First-principles data

| crystal | symmetry | theory | remark | result |
|---|---|---|---|---|
| SbF5 | C2/c | r2SCAN+rVV10 | - | energy above the convex hull 10 meV per atom; cohesive energy 3.63 eV per atom; theoretical density 4.35 g cm⁻³; heat of formation with spin-orbit effects included -2.421 eV per atom |
| tetragonal BaZn2In2 | I4/mmm, #139 | r²SCAN | metallic, and in good metals electrons carry most of the heat | B/G 1.50; compressional wave velocity 3.69 km s⁻¹; speed of sound (transverse waves) 2.19 km s⁻¹; average sound speed v_avg 2.43 km s⁻¹; Debye temperature TD 246 K; glass limit of κ_lat 0.52 W m-1 K-1 |
| Ba3InSb2O9 | P-3m1 | r²SCAN | - | shortest Sb–O distance 2.00 Å; shortest In–O distance 2.17 Å; shortest Ba–O distance 2.94 Å |
| monoclinic SrGaSn2 | C2/c, #15 | r²SCAN | - | reflectance (λ = 450 nm) 63 %; reflectance (λ = 550 nm) 62 %; reflectance (λ = 633 nm) 60 %; reflectance (λ = 650 nm) 60 % |
| triclinic LaSe2F | P-1, #2 | r²SCAN | - | C45 7.3 GPa; C46 0.0 GPa; C56 -0.7 GPa |
| monoclinic Hf4CS5 | C2/m, #12 | r²SCAN | - | C-site Vzz -0.52 ×10²¹ V/m²; C quadrupolar asymmetry parameter ηQ 0.21 |
| monoclinic Cs2CeIn2As4 | C2/m, #12 | r2SCAN+rVV10 | - | me* along b 12 m_0 |
| La2Mg | I4/mmm | r²SCAN | - | mean Bader basin volume V_Bader of La 35.5 Å³; mean Bader basin volume V_Bader of Mg 30.6 Å³ |
| CaNiSi2O6 | C2/c | r2SCAN+U | - | maximum local spin magnetic moment μ_spin within a sphere 1.73 μ_B |
| monoclinic Ac3Al4Sn2 | C2/m, #12 | r²SCAN | - | Ac 6d partial density of states at the Fermi level per eV per Ac atom 0.60; Ac 5f partial density of states at the Fermi level per eV per Ac atom 0.060; Al 3p partial density of states at the Fermi level per eV per Al atom 0.14; Sn 5s partial density of states at the Fermi level per eV per Sn atom 0.012; Sn 5p partial density of states at the Fermi level per eV per Sn atom 0.093 |
| FeV3Sb2(PO4)6 | P1 | r2SCAN+U | - | n(Fe 3d) per atom summed over filled states 5.6; occupied Fe 3d band center relative to the valence band maximum -7.30 eV; n(V 3d) per atom summed over filled states 3.0; occupied V 3d band center relative to the valence band maximum -2.36 eV; n(Sb 5s) per atom summed over filled states 1.8; occupied Sb 5s band center relative to the valence band maximum -7.66 eV |
| tetragonal Ba8In | I4/mmm, #139 | r²SCAN | - | ρλ product along the least favorable axis 64.7 ×10⁻¹⁶ Ω m² |